Simulation summary

Calculations on the (110) surface of Ta5WRu4 in P4/mmm (9.0 Å film) with PET-OMAD-S (machine-learned potential) yield a γ_surf of 2.47 J m⁻².

With DFT (r2SCAN), we obtain for the ordered SrS0.25Se0.75 (110) surface in P2/c, no. 13 (11.0 Å thick layer) a γ_surf of 0.65 J m⁻².

With r2SCAN+SOC, we obtain for the AuPd2Ca3 (110) surface in P4/mmm, no. 123 (4.9 Å thick layer) (remark: doubtful: it includes the strain energy of another functional's geometry) a γ_surf of 0.70 J m⁻².

Calculations on the (100) surface of In5AsSb4 in Imm2 (9.1 Å film) with DFT (r2SCAN) yield a γ_surf of 0.45 J m⁻².

Calculations on the (100) surface of NaMg2AlSe4 in I-42m (9.4 Å film) with DFT (r2SCAN) yield a γ_surf of 0.68 J m⁻².

Calculations on the (100) surface of Pb2OF2 in P42/nmc (16.3 Å film) with DFT-LDA (remark: doubtful: it includes the strain energy of another functional's geometry) yield a γ_surf of 0.42 J m⁻².

Calculations on the BiIrTh (110) surface in F-43m, no. 216 (9.6 Å thick layer) with r2SCAN+SOC yield a γ_surf of 1.08 J m⁻².

Calculations on the TlBr (10-10) surface in P6_3/mmc, no. 194 (11.6 Å thick layer) with r2SCAN+rVV10+SOC yield a γ_surf of 0.21 J m⁻².

Calculations on the Ge5S2Se2Te (010) surface in Cm, no. 8 (3.9 Å thick layer) with HISS+SOC (remark: doubtful: it includes the strain energy of another functional's geometry) yield a γ_surf of 0.06 J m⁻².

With PBEsol+SOC, we obtain for the Al2Ga2Eu (100) surface in I4/mmm, no. 139 (4.2 Å thick layer) a γ_surf of 1.12 J m⁻².

Calculations on the (110) surface of La5YAg4 in P4/mmm (10.6 Å film) with hybrid DFT (HSE06) (remark: doubtful: it includes the strain energy of another functional's geometry) yield a γ_surf of 0.80 J m⁻².

Calculations on the (100) surface of PtSiS in Pca21 (11.5 Å film) with DFT (r2SCAN) yield a γ_surf of 1.36 J m⁻².

With DFT (PBEsol), we obtain for the GaMg3 (111) surface in Pm-3m, no. 221 (12.4 Å thick layer) a γ_surf of 0.63 J m⁻².

Calculations on the SnZr2La (001) surface in Cmcm, no. 63 (8.8 Å thick layer) with DFT-LDA (remark: doubtful: it includes the strain energy of another functional's geometry) yield a γ_surf of 1.48 J m⁻².

With hybrid DFT (HSE06), we obtain for the (110) surface of Ta2SnO6 in C2/m (7.1 Å film) (remark: doubtful: the cells may differ in a second way, such as a distortion that only some of them made, so their differences needn't come from the stated change) a γ_surf of 0.49 J m⁻².

With AM05, we obtain for the (11-20) surface of Ag3Al in P-6m2 (7.2 Å film) (remark: doubtful: it includes the strain energy of another functional's geometry) a γ_surf of 1.29 J m⁻².

Calculations on the ordered Cs0.2Rb0.8Br (100) surface in I4/mmm, no. 139 (9.8 Å thick layer) with hybrid DFT (HSE06) yield a γ_surf of 0.18 J m⁻².

With PET-OMat-S (machine-learned potential), we obtain for the PdNbSi (10-10) surface in P-62m, no. 189 (9.2 Å thick layer) a γ_surf of 2.02 J m⁻².

With vdW-DF2, we obtain for the (100) surface of HfCu4Zn4 in I4/mmm (12.6 Å film) (remark: doubtful: it includes the strain energy of another functional's geometry) a γ_surf of 0.78 J m⁻².

With optB88-vdW, we obtain for the Pt4Ca3Si2 (010) surface in C2/m, no. 12 (8.5 Å thick layer) (remark: doubtful: it includes the strain energy of another functional's geometry) a γ_surf of 1.25 J m⁻².

Calculations on the (100) surface of YTiNbIr2 in I-4m2 (6.5 Å film) with hybrid DFT (HSE06) (remark: doubtful: it includes the strain energy of another functional's geometry) yield a γ_surf of 2.08 J m⁻².

With PET-OMat-S (machine-learned potential), we obtain for the Ag8Sb (100) surface in I4/mmm, no. 139 (8.7 Å thick layer) a γ_surf of 0.79 J m⁻².

With DFT (r2SCAN), we obtain for the InAg2Sr2 (010) surface in C2/c, no. 15 (6.1 Å thick layer) (remark: doubtful: it includes the strain energy of another functional's geometry) a γ_surf of 0.71 J m⁻².

Calculations on the Cu2NiBa (11-20) surface in R-3m, no. 166 (8.3 Å thick layer) with DFT (r2SCAN) yield a γ_surf of 0.96 J m⁻².

With r2SCAN+SOC, we obtain for the BiSr2F2 (101) surface in I4/mmm, no. 139 (11.6 Å thick layer) a γ_surf of 0.68 J m⁻².

Calculations on the Cu3NiPt2 (100) surface in C2/m, no. 12 (15.6 Å thick layer) with DFT (PBEsol) yield a γ_surf of 2.24 J m⁻².

Calculations on the GaZn4Ba5 (110) surface in P4/mmm, no. 123 (11.3 Å thick layer) with MACE-MPA-0 (machine-learned potential) yield a γ_surf of 0.35 J m⁻².

With r2SCAN+SOC, we obtain for the SnAg4Pd (010) surface in C2/m, no. 12 (8.5 Å thick layer) (remark: doubtful: it includes the strain energy of another functional's geometry) a γ_surf of 0.93 J m⁻².

Calculations on the (100) surface of MgCdS2 in P-4m2 (14.2 Å film) with hybrid DFT (HSE06) yield a γ_surf of 0.50 J m⁻².

Calculations on the (10-11) surface of OsTlO3 in R-3 (9.0 Å film) with DFT (PBEsol) yield a γ_surf of 0.47 J m⁻².

With SCAN+rVV10, we obtain for the LuTeH (11-20) surface in P-6m2, no. 187 (7.7 Å thick layer) (remark: doubtful: it includes the strain energy of another functional's geometry) a γ_surf of 0.89 J m⁻².

Calculations on the (001) surface of Mg5Rh4Ga2 in P-1 (14.9 Å film) with HISS (remark: doubtful: it includes the strain energy of another functional's geometry) yield a γ_surf of 1.74 J m⁻².